First-principles data

Q: What does r²SCAN+rVV10 give for WF6/r-GeO2(110) (clean) (coverage 0.93 × 10¹⁴ cm⁻², molecular state) (remark: partly dissociated, with a bond stretched by over 18%)?
A: The shortest bond from adsorbate W to surface O is 2.03 Å, the shortest bond from adsorbate F to surface Ge is 1.83 Å and the largest change in W-F bond length on adsorption is 0.470 Å.